Computed values

Within r2SCAN+rVV10, Pca21-phase ZrO2 doped with 6.25% Y and 3.12% Ce (cation-site basis) and containing 1.56% compensating O vacancies (O-site basis) (stress-free, single Zr29Y2CeO63 special quasirandom structure, collective polarization reversal through the Pbcm intermediate with oxygen crossing the cation planes) (remark: not checked against measurements) is found to have a ferroelectric switching energy barrier of 133.0 meV per formula unit, an energy of the polarization-reversed state with respect to the starting state, for a fixed dopant arrangement of 13.6 meV per formula unit and a P_s = ΔP/2 along the c axis of 68.1 μC/cm².

Within r2SCAN+rVV10, parallel-stacked bilayer WS2 in AbA AbA registry (ε_biaxial = -4%, registry given bottom first, anions in caps) (remark: not checked against measurements) is found to have a ΔE relative to AbA BcB stacking of 57.47 meV per unit cell and a vertical distance between the nearest atomic planes of adjacent layers of 3.706 Å.

An ordered alloy formed by replacing 1 out of every 2 Ge atoms with Sn in Ge in Fd-3m, #227 (F-43m GeSn cell, zero net charge, (111)[11-2] shear deformation with all other strains free to relax) was studied in r²SCAN, where its strain energy at 21% shear strain equals 91.2 meV per atom, its strain energy at 24.5% shear strain equals 117.1 meV per atom, its strain energy at 28% shear strain equals 142.8 meV per atom and its strain energy at 31.5% shear strain equals 167.9 meV per atom.

Within transition-state theory on HSE06-D3(BJ)//r2SCAN+rVV10, the reaction O-H* + Hf(NMe2)4 → O-Hf(NMe2)3* + HNMe2 (Hf(NMe2)4 = tetrakis(dimethylamido)hafnium) at a full inhibitor layer of pivalic acid (bound by tBuCOOH + OH* → C5H9O2* + H2O; 2.8 per nm²), less one molecule per cell, on a-SiO2 slab with 4.1 surface OH per nm² (cell footprint 1.45 nm², gas pressure set to 10 Pa) (remark: not checked against measurements; from a constrained structure, not a true saddle; one patch of a glass that a learned potential made; the slab has a lower form; the true top may be higher; with estimated vibrations) is found to have a log10 of the net turnover frequency in s⁻¹ at 150 °C, neglecting competing reactions of 0.1, a log10 of the net turnover frequency in s⁻¹ at 250 °C, neglecting competing reactions of -0.9 and a log10 of the net turnover frequency in s⁻¹ at 350 °C, neglecting competing reactions of -1.6.

Within ωB97M-V/SMD//B3LYP-D4, Si-N bond breaking in silicon nitride (modeled by the cluster Si(NH2)3-NH2) by an aqueous HF/HOAc etchant (associative reaction path, 1 M etchant as a preformed complex, 3 added explicit waters) (remark: this method missed its lab check) is found to have a ΔE_el(separated reactants → reactant complex) of -72.0 kJ/mol, an electronic energy of the first transition state (Si-F bond formation) relative to the separated reactants of -75.4 kJ/mol, a ΔE_elec of the first intermediate (adduct) vs. separated reactants of -122.4 kJ/mol, a TS2 electronic energy (H transfer, vs. free reactants) of -118.7 kJ/mol, a ΔE_elec of INT2 (adduct) vs. separated reactants of -159.4 kJ/mol and an electronic energy change from the separated reactants to the third transition state, in which a new Si–O bond is formed of -116.0 kJ/mol.

cyclo[CH2CH2CH2CHCHCH] adsorbed on Si-terminated tetragonal MoSi2(112) was studied in RPBE//rev-vdW-DF2 (remark: the same calculation in rev-vdW-DF2 missed its lab check), where its formation energy relative to CH4(g) and H2(g) equals 6.17 eV.

Within r2SCAN+rVV10, the reaction Hf-O + NH3 → Hf-NH2 + H-O of one molecule with one Hf-O bond in HfSiO4 glass (at a typical 2.16 Å bond making Hf–O–Hf angles of 90° and 147°, target Hf bonded to 7 O, leaving O to 3 Hf) (remark: a learned potential made the glass) is found to have a calculated gamma-point energy gap of the simulation cell before exposure to the molecule of 4.76 eV and a calculated E_g(Γ) of the cell in the reactant complex of 4.73 eV.

the Y–Os pair (neutral atoms, isolated) (lowest-lying state found, central collision (b = 0), energy in the centre-of-mass frame) was studied in scalar-relativistic MP2 (remark: not checked against measurements), where its minimum internuclear distance at a collision energy of 300 eV equals 0.942 Å and its minimum internuclear distance at a collision energy of 1000 eV equals 0.707 Å.

TiO2:Al (rutile, 2 Al_Ti + 1 V_O in 16 f.u.) (fully strained (110) epilayer on RuO2, lowest-energy configuration sampled, SG Cm, axes as in ideal rutile, a ≤ b) was studied in LDA (remark: not checked against measurements; the rutile cell can't hold a distortion that may lower it; for one orientation of the dopants; the cell is polar, so this may be a frozen ferroelectric's response; undoped rutile TiO2 comes out much too soft; includes local shifts around the defects), where its ionic polarization P_ion (nominal charges) equals 20.8 μC/cm².

Within DD-r2SCAN, substitutional copper on the hafnium site in monoclinic HfO2 (lowest formation energy configuration for each q) (remark: the supercell may bias an open shell's anisotropy; not checked against measurements) is found to have a lowest eigenvalue of the elastic dipole tensor in charge state -2, with the Fermi level at the VBM (positive for lattice expansion) of -0.6 eV, a middle eigenvalue of the elastic dipole tensor, charge state -2, E_F at the valence band maximum (positive for lattice expansion) of 3.1 eV and a highest principal component of the elastic dipole tensor, P_max (charge state -2, Fermi level at the valence band maximum, positive for expansion of the host) of 8.7 eV.

dicobalt hexacarbonyl tert-butylacetylene adsorbed on bare RuAl(110) (intact molecule, surface coverage 1.00 nm^-2) was studied in r2SCAN+rVV10 (remark: at best metastable, as a reacted form is lower in r2SCAN+rVV10), where its largest adsorption-induced change in C-O bond length equals 0.095 Å and its largest Co-Co bond length change, adsorbed minus free molecule equals 0.053 Å.

Within PBE0-D3(BJ)//ωB97X-D3(BJ), gaseous ZrCl (name: zirconium monochloride) (remark: a ground state's spin is unsure) is found to have an electronic energy of the doublet relative to the quartet of 0.35 eV.

A Ga atom (bonded to 4 O; 3.02 Å from the defect) at an O vacancy (charge +2; the missing O was bonded to 1 In, 1 Ga and 2 Zn; nearest metals Zn at 2.2 Å, Zn at 2.4 Å, In at 2.4 Å, Ga at 3.0 Å and In at 3.6 Å) in amorphous InGaZnO4 was studied in HSE06 on r2SCAN geometries (remark: such values missed their lab check; a learned potential made the glass; includes a lasting rearrangement of the glass), where its C_Q(⁷¹Ga) equals 34.1 MHz.

hexagonal Sn3Zr5S in P63/mcm, #193 (r2SCAN lattice parameters and atomic positions) was studied in r2SCAN + spin-orbit coupling, where its ρ₀λ product along a (constant mean free path approximation) equals 45.4 ×10⁻¹⁶ Ω m², its product of bulk resistivity and electron mean free path for current along c, with constant mean free path equals 20.5 ×10⁻¹⁶ Ω m² and its resistivity-mean free path product ρλ in the constant-λ approximation (from the orientationally averaged conductivity) equals 32.3 ×10⁻¹⁶ Ω m².

Within r2SCAN-D4//PBE0-D3(BJ), the gas-phase reaction Al(N(CH3)2)2I → AlH(N(CH3)2)I + CH3NCH2 (remark: not checked against measurements) is found to have a 298 K enthalpy of reaction of 169.8 kJ/mol.

the aqueous cleavage of the In-O bond of In(OH)2(H2O)-OGa(OH)2(H2O) (a cluster model of an oxide of In, Ga, Zn or Sn, such as IGZO or ITO) by oxalic acid (explicit solvation by 3 further H2O, 1 mol dm⁻³ etchant, mechanism in which the metal first coordinates the new ligand) was studied in B3LYP-D4/C-PCM (remark: this method missed its lab check; the metal has fewer neighbors than in many solids, so may react far more easily than its film; the metal may hold too few waters; ωB97M-V's barriers on metals are below measured ones; forms with a further bridge, which can be much lower, were left out), where its Gibbs free energy increase at 25 °C between the two points that define the ωB97M-V barrier equals 59.4 kJ/mol.

Within RPBE ΔSCF on r2SCAN+rVV10 geometries, a surface Co atom (bonded to 9 Co, and to S of the adsorbate; 0.1 Å above the adsorbate-free surface's top heavy atom; one of 2 alike) beside intact adsorbed MeSH on bare Co(0001) (coverage 1.19 per nm²) (remark: its lab check passed, but had no case like this; its calibration, in a metal, may not carry over; at best metastable, as a reacted form is lower; about the mean of a spin-split line) is found to have a Co 2p3/2 binding energy (referenced to the Fermi level, calibrated to one measured line) of 778.19 eV.

Within rev-vdW-DF2//r2SCAN+rVV10, the reaction N-H* + PCl3 → N-PCl2* + HCl on NH2/OH/NH-terminated amorphous Si2N2O (1.7, 3.4 and 3.4 groups/nm², respectively) (cell footprint 1.18 nm²) (remark: not checked against measurements; its edge-sharing tetrahedra may be unusually reactive; one patch of a glass that a learned potential made; the slab has a lower form) is found to have an overall energy change of reaction from isolated reactants to isolated products of -0.15 eV.

Within HSE06 on r2SCAN+rVV10 geometries, rock salt Al0.67Sc0.33N with compensating vacancies on 2.08% of the cation sites and compensating vacancies on 2.08% of the N sites (cell and ions relaxed to zero stress, single Al31Sc16N47 SQS cell) (remark: this method missed its lab check) is found to have a calculated energy band gap (counting any defect levels) of 2.62 eV.

the O–Mg pair (neutral atoms, isolated) (lowest-energy electronic solution found) was studied in scalar-relativistic r2SCAN, where its energy of the highest occupied orbital at an internuclear distance of 0.3 Å equals -7.71 eV, its energy of the highest occupied orbital at an internuclear distance of 0.35 Å equals -6.81 eV, its energy of the highest occupied orbital at an internuclear distance of 0.4 Å equals -5.72 eV, its energy of the highest occupied orbital at an internuclear distance of 0.45 Å equals -5.10 eV, its energy of the highest occupied orbital at an internuclear distance of 0.5 Å equals -4.78 eV and its energy of the highest occupied orbital at an internuclear distance of 0.6 Å equals -4.53 eV.

Ru on W's site in 2H-WSe2 in P63/mmc was studied in G₀W₀@r2SCAN + r2SCAN+rVV10 relaxation energies (remark: less sure for a partly filled d or f shell; a charge may not be stable; not converged with the cell's size; not checked against measurements), where its (+/2+) defect level above the top of the valence band equals 0.04 eV.

an O dangling bond (backed by one Al) near the interface of amorphous Al2O3 on monolayer WSe2 (1.2 Å into the amorphous Al2O3 from interface 2) was studied in r2SCAN+rVV10 (remark: one site in one model; one charge is only metastable; the defect moves or rebonds away from this site; the same calculation in HSE06 missed its lab check), where its energy separation from the monolayer WSe2 VBM up to the (0/-1) transition level equals -1.59 eV.

the aqueous cleavage of the Si-O bond of Si(OH)3-OTi(OH)3 (a cluster model of a silicate of Ti) by F⁻ (3 further explicit waters, etchant at 1 mol/L, associative path) was studied in B3LYP-D4/C-PCM (remark: this method missed its lab check; the metal has fewer neighbors than in many solids, so may react far more easily than its film; the metal may hold too few waters; forms with a further bridge, which can be much lower, were left out), where its Gibbs free energy increase at 25 °C between the two points that define the ωB97M-V barrier equals 62.4 kJ/mol.

Within r²SCAN, an In atom (bonded to 6 O; 2.69 Å from the defect) at interstitial H (charge -1; as a hydroxyl; nearest metals In at 2.5 Å, In at 2.7 Å, Zn at 2.8 Å, Zn at 2.8 Å and In at 2.9 Å) in amorphous InGaZnO_x (In/Ga/Zn molar ratio 2/1/1) (remark: not checked against measurements; a learned potential made the glass; the structure isn't a minimum in HSE06; metals trap two of the electrons, and in HSE06 such forms are almost never as stable as charge +1; includes a lasting rearrangement of the glass; without the cell's charged background, about 0.2 eV higher per unit of positive charge; with the core hole its sign may differ) is found to have an initial-state indium 1s core-electron binding energy minus its mean value in the film without defects of 0.12 eV and an initial-state indium 1s core-electron binding energy minus that of the same atom without the defect of 0.03 eV.

Within optB88-vdW//rev-vdW-DF2, the reaction CCHC(CC)CHCHCC* → CCHCCHCHCC* + C2* on Ru(0001) precovered with 7.9 O per nm² (1.02 nm² cell) (remark: the same calculation in rev-vdW-DF2 missed its lab check on clean surfaces' barriers; the layer rearranges into a higher form than its reference, and a lower one may exist) is found to have an energy barrier for the surface reaction from the adsorbed initial state of 1.54 eV, a reverse barrier height, E_b,rev, from products at infinite separation on the surface of 0.68 eV and a difference in gas-referenced transition-state energy between the covered and clean surfaces (covered − clean) of 3.29 eV.

Within HSE06, substitutional sodium on the titanium site in cubic TiSrO3 in Pm-3m, #221 is found to have a highest stable charge state of 0.00 e and a lowest stable charge state of -3 e.

the gas-phase ligand-exchange reaction MoCl4 + SiH3N(CH3)2 → Mo(N(CH3)2)Cl3 + SiH3Cl was studied in PW6B95-D3(BJ)//ωB97X-D3(BJ) (remark: not checked against measurements), where its transition-state enthalpy relative to the separated reactants at 298 K for the triplet pathway equals -11.2 kJ/mol.

P42/nmc-phase HfO2 with 12.5% Si on the cation sublattice, dopants filling neighbouring cation planes one by one, the planes normal to the b axis of the polar phase (Hf28Si4O64 cell at its equilibrium lattice parameters) was studied in LDA (remark: the same calculation in r2SCAN+rVV10 missed its lab check; the monoclinic phase is strongly distorted), where its E − E_mono equals -11.0 meV per formula unit.

Ni on Si's site in 3C-SiC in F-43m (net spin 2 μB at charge 0 and 3 μB at charge -1) was studied in r²SCAN (remark: such barriers missed their lab check, and real ones can be far lower), where its classical electron capture barrier at charge 0 from the configuration coordinate diagram equals 0.30 eV, its E_b (Marcus), electron capture, q = 0 equals 0.39 eV and its Marcus hole-capture barrier, q = -1 equals 0.37 eV.

Within PBE0-D3(BJ)//ωB97X-D3(BJ), the electron-induced loss of a singly charged bromine cation from gas-phase GaF2Br leaving neutral GaF2 and 2 free electrons (remark: not checked against measurements) is found to have a thermochemical threshold at 0 K of 15.27 eV.

Within HSE06, substitutional molybdenum on the silicon site in tetragonal GeSi3 in P-4m2, #115 (ordered alloy, Wyckoff 1c, site coordination 4 Si, d_avg = 2.36 Å, all Δμ = 0 vs. the pure elements) (remark: a hybrid suits this metal reservoir poorly; not checked against measurements) is found to have an energy of defect formation with the Fermi level at the gap centre of 2.92 eV, a thermodynamically stable charge state at E_F = E_VBM + E_g/2 of 0.00 e, a formation energy in the 0 charge state with the Fermi level at the valence band maximum of 2.92 eV and a formation energy in the -1 charge state with the Fermi level at the valence band maximum of 3.79 eV.

Substitutional arsenic on the selenium site in hexagonal CdSe was studied in r2SCAN+rVV10 (remark: this charge state isn't settled), where its arsenic Bader net charge at a total defect charge of +3 equals 0.19 e, its arsenic Bader net charge at a total defect charge of 0 equals -0.62 e and its arsenic Bader net charge at a total defect charge of -1 equals -0.78 e.